Al–P bond cleavage in Al(OH)2(H2O)-PH2 (a cluster model of AlP) by HF in aqueous solution, 3 further explicit waters, etchant at 1 mol/L, a path on which the metal first binds the new group | PBE0-D3(BJ)/SMD//B3LYP-D4 (remark: this method missed its lab check; no saddle was found, so a constrained structure stands in for it; includes the metal's uptake of water; the metal may hold too few waters) | ΔG(TS3, Al–P cleavage) vs. separated reactants at 25 °C -87.6 kJ mol⁻¹
Si–O bond cleavage in Si(OH)3-OHf(OH)3 (hafnium silicate cluster model) by H3PO4 in aqueous solution, 3 further explicit waters, etchant at 1 mol/L, associative path | PBE0-D3(BJ)/SMD//B3LYP-D4 (remark: this method missed its lab check; in ωB97M-V/SMD it lies below a neighboring minimum, so is no barrier from that side; includes the metal's uptake of water; the metal may hold too few waters; forms with a further bridge, which can be much lower, were left out) | Gibbs free energy of TS3 (H transfer) relative to the separated reactants at 25 °C -5.3 kJ mol⁻¹
In–P bond cleavage in In(OH)2(H2O)-PH2 (a cluster model of InP) by HBr in aqueous solution, 3 further explicit waters, etchant at 1 mol/L, its parts already together, a path on which the metal first binds the new group | ωB97M-V/C-PCM//B3LYP-D4 (remark: this method missed its lab check; in ωB97M-V/SMD it lies below a neighboring minimum, so is no barrier from that side; includes the metal's uptake of water; the metal may hold too few waters) | ΔG(TS3, In–P cleavage) vs. separated reactants at 25 °C -53.1 kJ mol⁻¹
the aqueous cleavage of the Si-P bond of SiH2(OH)-PH2 (a cluster model of phosphorus-doped silicon) by water (helped by H3PO4), 3 further explicit waters, etchant at 1 mol/L, associative path | ωB97M-V/C-PCM//B3LYP-D4 (remark: this method missed its lab check; in ωB97M-V/SMD it lies below a neighboring minimum, so is no barrier from that side) | free energy of TS3 with respect to the isolated reactants at 25 °C for Si–P bond cleavage with 4 hydrogen transfers 38.2 kJ mol⁻¹